| Crystal | System | Theory | Remark | Result | measured |
|---|---|---|---|---|---|
| cubic CrN (100) covered by cubic SrMg (100) | - | r2SCAN+rVV10 with HSE06 band edges | this method failed a lab check: a barrier's change between two metals on one substrate | n-SBH 0.68 eV; p-SBH 0.93 eV | - |
| Pd/CdZnTe<sub>2</sub> (001) | - | r2SCAN with HSE06 band edges | this method failed a lab check: a barrier's change between two contacts on one III–V crystal; this method failed a lab check: a barrier's change between two nitrides or other such compounds on Si or Ge | n-SBH 0.73 eV; p-SBH 0.75 eV | - |
| V<sub>3</sub>Rh/ZnO (10-10) | - | r2SCAN with HSE06 band edges | this method failed its lab check | n-SBH -0.01 eV; p-SBH 2.51 eV | - |
| CeO<sub>2</sub> (111)–Os (0001) interface | - | r2SCAN+rVV10 with HSE06 band edges | - | n-SBH 0.84 eV | - |
| type-B CoSi<sub>2</sub>(111)/Si(111) interface with As substituted for Si | 1.95 × 10¹⁴ atoms per square centimeter | r2SCAN | an idealized interface; this method failed its lab check | n-type Schottky barrier Φ<sub>Bn</sub> 0.29 eV; hole Schottky barrier height 0.49 eV | - |
| ZrC/diamond (111) | - | r2SCAN with HSE06 band edges | this method failed its lab check | n-SBH 4.13 eV; p-SBH 1.16 eV | - |
| Zr<sub>2</sub>Ga/H-terminated diamond (100) | - | r2SCAN with HSE06 band edges | this method failed its lab check | n-SBH 4.78 eV; p-SBH 0.52 eV | - |
| a-Al<sub>0.9</sub>Ba<sub>0.1</sub>O<sub>1.05</sub>N<sub>0.26</sub> on top of 4H-SiC | - | r2SCAN with hybrid band edges | a learned potential made the glass; this method failed a lab check: barrier for electrons | ΔE<sub>c</sub> (insulator minus the semiconductor) 0.718 eV | - |
| ZrIr<sub>2</sub>/H-terminated diamond (110) | - | r2SCAN with HSE06 band edges | this method failed its lab check | n-SBH 4.44 eV; p-SBH 0.86 eV | - |
| PdBi<sub>2</sub>/MoSSe monolayer (Se side down) junction | - | r2SCAN+rVV10 with HSE06 band edges | this method failed a lab check: a barrier's change between two contacts, against spectra | n-SBH 0.494 eV; p-SBH 1.454 eV | - |
| Ta<sub>2</sub>AlC/c-BN (110) | - | r2SCAN with HSE06 band edges | this method failed its lab check | n-SBH 3.18 eV; p-SBH 2.60 eV | - |
| PdIn/Si (110) | - | r2SCAN with HSE06 band edges | this method failed its lab check | n-SBH 0.60 eV; p-SBH 0.51 eV | - |
| Nowotny–Juza LiZnN (110) covered by L12 ThRh<sub>3</sub> (110) | - | r2SCAN+rVV10 with HSE06 band edges | this method failed a lab check: a barrier's change between two metals on one substrate | n-SBH 0.80 eV; p-SBH 1.09 eV | - |
| a-Nb<sub>0.8</sub>Si<sub>0.2</sub>O<sub>2.4</sub> on top of 4H-SiC | - | r2SCAN with hybrid band edges | a learned potential made the glass; this method failed a lab check: barrier for electrons | ΔE<sub>c</sub> (insulator minus the semiconductor) -0.066 eV | - |
| LaZn<sub>4</sub>/InAlAs<sub>2</sub> (001) | - | r2SCAN with HSE06 band edges | this method failed its lab check | n-SBH 0.27 eV; p-SBH 1.09 eV | - |
| MgO (110)–Cu (001) interface | - | r2SCAN+rVV10 with HSE06 band edges | - | n-SBH 3.08 eV | - |
| Li<sub>2</sub>O (111)–Co (0001) interface | - | r2SCAN+rVV10 with HSE06 band edges | - | n-SBH 4.95 eV | - |
| NiSi on Si(001), with segregated O | - | r2SCAN with HSE06 band edges | this method failed its lab check | n-SBH 0.61 eV; p-SBH 0.51 eV | - |
| Ni<sub>2</sub>Si/Si (100), with N segregation | - | r2SCAN with HSE06 band edges | this method failed its lab check | n-SBH 0.60 eV; p-SBH 0.51 eV | - |
| a-LuTaO<sub>4</sub> on top of Ge | - | r2SCAN with hybrid band edges | a learned potential made the glass; this method failed its lab check | ΔE<sub>c</sub> (insulator minus the semiconductor) 2.409 eV; ΔE<sub>v</sub> (barrier for holes from the semiconductor into the insulator) 2.942 eV | - |
| orthorhombic SiS<sub>2</sub> (100) covered by cubic YIr<sub>2</sub> (111) | - | r2SCAN+rVV10 with HSE06 band edges | this method failed a lab check: a barrier's change between two metals on one substrate | n-SBH 1.76 eV; p-SBH 2.11 eV | - |
| Pb/CdTe (001) | - | r2SCAN with HSE06 band edges | this method failed a lab check: a barrier's change between two contacts on one III–V crystal; this method failed a lab check: a barrier's change between two nitrides or other such compounds on Si or Ge | n-SBH 0.28 eV; p-SBH 0.96 eV | Pb on CdTe: Schottky barrier for electrons 0.68 eV (300 K, n-type, highest reported value) |
| Au3Zn on ZnO(10-10) | - | r2SCAN with HSE06 band edges | this method failed its lab check | n-SBH 0.25 eV; p-SBH 2.25 eV | - |
| TaS2 on GaN(0001) | - | r2SCAN with HSE06 band edges | this method failed its lab check | n-SBH -0.17 eV; p-SBH 3.32 eV | - |